Simulation summary

Crystal, Symmetry, Case, Functional, Result
GeSi3C3Sn, Amm2, "(010) surface, thickness t = 17.2 Å", DFT (r2SCAN), mean distance to the nearest neighbour 1.973 Å; distance between the film's outermost nuclei 16.68 Å; shortest distance between two atoms 1.833 Å
MgFeIr2, Fm-3m, "(110) surface, thickness t = 8.5 Å", DFT-PBEsol, mean distance to the nearest neighbour 2.559 Å; distance between the film's outermost nuclei 7.331 Å; shortest distance between two atoms 2.529 Å
MgNi6In5, C2/m, "(100) surface, thickness t = 19.6 Å", DFT (r2SCAN), mean distance to the nearest neighbour 2.638 Å; distance between the film's outermost nuclei 18.00 Å; shortest distance between two atoms 2.564 Å
YbMgGe, Pnma, "(100) surface, 3.6 Å film", DFT (r2SCAN), mean distance to the nearest neighbour 2.769 Å; distance between the film's outermost nuclei 2.664 Å; shortest distance between two atoms 2.699 Å
Nb2C, Pnma, "(010) surface, 9.2 Å film", DFT (r2SCAN), mean distance to the nearest neighbour 2.128 Å; distance between the film's outermost nuclei 7.693 Å; shortest distance between two atoms 2.047 Å
Ca3Mg2In2, -, "(001) slab, thickness: approx. 10 Å, indexing: ordered cell, substitution: Sr for outermost Ca", DFT-PBEsol, mean distance to the nearest neighbour 3.144 Å; height between the outermost atoms 8.809 Å; distance from a replaced site to the nearest atom of the rest of the film 3.432 Å
TiMo, Pmmn, "(100) surface, thickness t = 8.9 Å", DFT (r2SCAN), mean distance to the nearest neighbour 2.603 Å; distance between the film's outermost nuclei 6.873 Å; shortest distance between two atoms 2.522 Å
MgIrP, Pnma, "(100) surface, thickness t = 12.7 Å", DFT (r2SCAN), mean distance to the nearest neighbour 2.426 Å; distance between the film's outermost nuclei 13.40 Å; shortest distance between two atoms 2.221 Å
Hf4ZnGa, P4/mcc, "(101) surface, 6.1 Å film", DFT (r2SCAN), mean distance to the nearest neighbour 2.738 Å; distance between the film's outermost nuclei 4.427 Å; shortest distance between two atoms 2.606 Å
Zr3Fe2Ir, P4/mmm, "(110) surface, 4.5 Å film", DFT (r2SCAN), mean distance to the nearest neighbour 2.570 Å; distance between the film's outermost nuclei 2.546 Å; shortest distance between two atoms 2.542 Å
Cd2HgS3, Cmc21, "(010) surface, 7.2 Å film", hybrid DFT (HSE06), mean distance to the nearest neighbour 2.470 Å; distance between the film's outermost nuclei 5.366 Å; shortest distance between two atoms 2.415 Å
Hf2MoRu, P4/mmm, "(110) surface, 11.4 Å film", DFT (r2SCAN), mean distance to the nearest neighbour 2.767 Å; distance between the film's outermost nuclei 9.226 Å; shortest distance between two atoms 2.702 Å
NbMoSe2Te2, Cm, "2D sheet, 2 monolayers", r2SCAN+D3(BJ), mean distance to the nearest neighbour 2.611 Å; height between the outermost atoms 10.14 Å; mean spacing of the layers 6.612 Å
MgAgP, F-43m, "(110) surface, thickness t = 4.3 Å", hybrid DFT (HSE06), mean distance to the nearest neighbour 2.563 Å; distance between the film's outermost nuclei 2.140 Å; shortest distance between two atoms 2.549 Å
Sc5RuAl4, P4/mmm, "(110) surface, thickness t = 4.7 Å", DFT (r2SCAN), mean distance to the nearest neighbour 2.831 Å; distance between the film's outermost nuclei 3.087 Å; shortest distance between two atoms 2.640 Å
LiYF4 (YLF), I4_1/a, "(001) surface, thickness t = 10.7 Å", hybrid DFT (HSE06), mean distance to the nearest neighbour 1.962 Å; distance between the film's outermost nuclei 9.889 Å; shortest distance between two atoms 1.892 Å
Sc2AsSe, R-3m, "(11-20) surface, 7.6 Å film", DFT (r2SCAN), mean distance to the nearest neighbour 2.650 Å; distance between the film's outermost nuclei 6.158 Å; shortest distance between two atoms 2.571 Å
Cs4CaF5, I4/m, "(001) surface, thickness t = 4.5 Å", DFT (r2SCAN), mean distance to the nearest neighbour 2.474 Å; distance between the film's outermost nuclei 3.500 Å; shortest distance between two atoms 2.149 Å
MgCd2S3, Cmc2_1, "(100) surface, thickness t = 18.4 Å", hybrid DFT (HSE06), mean distance to the nearest neighbour 2.467 Å; distance between the film's outermost nuclei 16.58 Å; shortest distance between two atoms 2.421 Å
Mg2Pd5Al, Pbam, "(100) surface, thickness t = 10.8 Å", DFT (r2SCAN), mean distance to the nearest neighbour 2.570 Å; distance between the film's outermost nuclei 9.865 Å; shortest distance between two atoms 2.491 Å
RhIn2, I4/mcm, "(101) surface, 10.7 Å film", DFT-PBEsol, mean distance to the nearest neighbour 2.674 Å; distance between the film's outermost nuclei 9.313 Å; shortest distance between two atoms 2.635 Å
Ba5AuAg4, P4/mmm, "(110) surface, 11.3 Å film", DFT (r2SCAN), mean distance to the nearest neighbour 3.349 Å; distance between the film's outermost nuclei 8.962 Å; shortest distance between two atoms 3.283 Å
CaCuPtGe2, I-4m2, "(100) surface, thickness t = 6.3 Å", DFT (r2SCAN), mean distance to the nearest neighbour 2.544 Å; distance between the film's outermost nuclei 4.778 Å; shortest distance between two atoms 2.379 Å
In3Al2P5, C2, "(100) surface, 4.5 Å film", DFT (r2SCAN), mean distance to the nearest neighbour 2.353 Å; distance between the film's outermost nuclei 3.989 Å; shortest distance between two atoms 2.270 Å
SrScIn, P4/nmm, "(100) surface, thickness t = 4.9 Å", DFT (r2SCAN), mean distance to the nearest neighbour 2.991 Å; distance between the film's outermost nuclei 2.815 Å; shortest distance between two atoms 2.859 Å
CaLa2Ag6, P6/mmm, "(10-10) surface, thickness t = 7.1 Å", DFT (r2SCAN), mean distance to the nearest neighbour 2.910 Å; distance between the film's outermost nuclei 4.891 Å; shortest distance between two atoms 2.765 Å
SrCo2Ga2, -, "(100) slab, approx. thickness 10 Å, Al instead of the outermost Ga", DFT-PBEsol, mean distance to the nearest neighbour 2.444 Å; height between the outermost atoms 9.249 Å; distance from a replaced site to the nearest atom of the rest of the film 2.237 Å
Ti2In3, P4/m, "(100) surface, thickness t = 10.1 Å", DFT (r2SCAN), mean distance to the nearest neighbour 2.914 Å; distance between the film's outermost nuclei 9.401 Å; shortest distance between two atoms 2.857 Å
MnRuCoGa, F-43m, "(110) surface, thickness t = 8.2 Å", DFT (r2SCAN), mean distance to the nearest neighbour 2.489 Å; distance between the film's outermost nuclei 6.547 Å; shortest distance between two atoms 2.455 Å
NaFeP, P4/nmm, "(101) surface, thickness t = 9.8 Å", DFT (r2SCAN), mean distance to the nearest neighbour 2.416 Å; distance between the film's outermost nuclei 9.282 Å; shortest distance between two atoms 2.155 Å
ScAlO3, -, "(010) film, about 8 Å thick (on the ordered crystal's own axes), with Ga for the outermost Sc", DFT-PBEsol, mean distance to the nearest neighbour 1.806 Å; height between the outermost atoms 6.511 Å; distance from a replaced site to the nearest atom of the rest of the film 1.863 Å
InTe (indium monotelluride), R-3m, "2D sheet, 1-layer slab", HSE06+D3, mean distance to the nearest neighbour 2.815 Å; height between the outermost atoms 5.506 Å; lattice constant a 4.328 Å